Computed values

Formula; Space group; Theory; Remark; Energy difference ΔE with respect to the Cmce phase [meV atom⁻¹]
Br; No. 71; PET-OMat-S (machine-learned potential); doubtful: it includes the strain energy of another functional's geometry; 128.9
CS2; No. 164; LAK; doubtful: it includes the strain energy of another functional's geometry; 1522